Compound, Space group, System, Functional, dNN(Ba–As) at q = +1 [Å], Displacement of Ba from the lattice site in charge state +1 [Å], dNN(Ba–As) at q = 0 [Å], Displacement of Ba from the lattice site in charge state 0 [Å], dNN(Ba–As) at q = -1 [Å], Displacement of Ba from the lattice site in charge state -1 [Å]
Al4Sb3As, P-43m, "Ba on Al's site, an ordered alloy", hybrid DFT (HSE06), 2.96, 1.01, 2.97, 0.94, 3.04, 0.87